Simulation summary

Crystal	Space group	System	Functional	Remark	Result
orthorhombic Ti<sub>3</sub>Se	Cmcm, no. 63	-	r²SCAN	-	a 3.410 Å; unit-cell edge length b 9.532 Å; c-axis length 8.016 Å; D<sub>calc</sub> 5.674 g cm⁻³; average nearest-neighbour interatomic distance 2.589 Å; shortest nearest-neighbor distance 2.566 Å
HfNbN2	P-6m2	neutral C interstitial, 48-atom cell	r²SCAN	-	density of states within about 0.4 eV of the Fermi energy 0.278 states/eV per atom
rhombohedral FeCo<sub>2</sub>	R3m, no. 160	neutral vacancy on the Co sublattice (V<sub>Co</sub>) (6-fold site), 24-atom cell, Fe-rich	LDA	doubtful: it includes the strain energy of another functional's geometry	ΔE<sub>f</sub> 1.45 eV
tetragonal IrIn<sub>6</sub>	P4/mmm, no. 123	substitutional Mg impurity at the In site (Mg<sub>In</sub>) (site 1 of 3), 1 in 24	r2SCAN+SOC	-	density of states within about 0.4 eV of the Fermi energy 0.408 states/eV per atom
(110) tetragonal Hf<sub>2</sub>FeCu surface	P4/mmm, no. 123	6.6 Å film	r²SCAN	-	spin polarization ratio near the Fermi energy -12.93 %; maximum site-projected spin moment 1.774 μB
tetragonal Zr<sub>2</sub>Co	I4/mcm, no. 140	substitutional Sc impurity at the Zr site (Sc<sub>Zr</sub>), 1 in 16	r²SCAN	-	substitution energy 0.07 eV
orthorhombic Ni<sub>3</sub>Au<sub>5</sub>	Cmmm, no. 65	substitutional Ag impurity at the Ni site (Ag<sub>Ni</sub>) (next to 8 Au and 4 Ni), 1 in 12	r²SCAN	-	a 7.459 Å; unit-cell edge length b 8.120 Å; c-axis length 4.024 Å; ⟨d<sub>NN</sub>⟩ (dopant site, 12-fold coordination) 2.814 Å; change in cell volume per atom 1.563 %
orthorhombic Fe<sub>5</sub>PtPdNi<sub>3</sub>	Amm2, no. 38	-	PBEsol	-	bulk modulus K 212 GPa
Cs2RuF2IBr3	Fmm2, #42	-	optB88-vdW	-	maximum site-projected spin moment 1.473 μB
Hg2STe	I-42d	neutral Te vacancy, 32-atom cell, from the pure elements	PBEsol	-	ΔE<sub>f</sub> 1.36 eV
Cu3Au-type NbIr<sub>3</sub>	-	substitutional Pb impurity at the Ir site (Pb<sub>Ir</sub>), 1 in 24	HSE06	-	substitution energy 3.21 eV
(100) tetragonal Nb<sub>7</sub>Ru surface	I4/mmm, no. 139	6.9 Å film	r²SCAN	-	work function Φ 4.58 eV
EuCu2Al	C2/m	-	PBEsol	-	average volume per atom 19.0 Å^3/atom
Ni2Cu3Al3	P-62m	neutral Cu vacancy, 24-atom cell, from the pure elements	MS-PBEl	doubtful: it includes the strain energy of another functional's geometry	ΔE<sub>f</sub> 1.13 eV
monoclinic Ga<sub>5</sub>AlSb<sub>6</sub>	Pm, no. 6	substitutional Te impurity at the Sb site (Te<sub>Sb</sub>) (site 5 of 6), 1 in 12	optB88-vdW	-	calculated energy gap between occupied and unoccupied states 0.000 eV
elpasolite Rb<sub>2</sub>KNiF<sub>6</sub>	-	substitutional Cs impurity at the Rb site (Cs<sub>Rb</sub>), 1 in 8	r²SCAN	-	density of states within about 0.4 eV of the Fermi energy 0.277 states/eV per atom; spin polarization ratio near the Fermi energy 99.90 %; M<sub>tot</sub> per cell 4 μB; maximum site-projected spin moment 0.947 μB